First-principles data

crystal  symmetry  system  method  remark  total magnetic moment per atom [μB/atom]
Bi2RuAlO6  R-3  +1.5% biaxial strain in the (0001) plane, other dimensions held  DFT-r2SCAN  -  0.1
GdRhGa  P-62m  -  DFT-PBEsol  -  2.4
Fe4O5  Cmcm  -  rev-vdW-DF2  not the ground state  1.7
MnIr3  Cmcm  -  DFT-r2SCAN  -  0.0
Co7Ni  I4/mmm  on the lattice of Co7Ir  DFT-PBEsol  doubtful: it relaxed to a cell whose proportions differ from the given one's by over 8%  1.6
Ag3VF7  Cm  -  DFT-r2SCAN  -  0.1
CuP2VS6  P2/c  -  PBEsol+SOC  not the ground state  0.2
YMn2Ga2  P4/nmm  -  DFT-PBEsol  -  1.1
SrLaFe2O5  P4/mmm  -  PBEsol+SOC  -  0.8
CsOsF6  R-3m  -  r2SCAN+SOC  -  0.4
KCuMnCl6  P312  -  DFT (LDA)  -  0.3
L12 UAl3  -  -  DFT-r2SCAN  not the ground state  0.7
TaNbVWTe8  Cm  -  DFT-r2SCAN  -  0.1
Na2FeGeS4  C2  spins 120° spiral  DFT-HSE06  -  0.0
perovskite TlMnF3  -  -  WC  -  0.0
Fe3Co2PdNi6  Pmm2  -  DFT (LDA)  -  1.3
CrPt6Sn  P4/mmm  on the lattice of CrRh6Sn  DFT-PBEsol  -  0.3
Cu5CoPd3Pt  Pmm2  -  vdW-DF2  -  0.2
MgMn4S3Se2  R3m  on the lattice of MgCd4S3Se2  DFT-r2SCAN  -  2.0
Zr2FeAl3  P63/mmc  -  DFT-PBEsol  not the ground state; doubtful  0.1
ZrMnPt2  P4/mmm  -  PBEsol+SOC  -  0.7
Fe6GaTl  P4/mmm  -  rMS-RPBEl  -  1.8
MnFe9CoPt  I4/mmm  I4/mmm order with 0% unlike pairs  BEEF-vdW  -  2.4
CrAu3  P6_3/mmc  spins up-up-down-down  DFT-PBEsol  -  0.0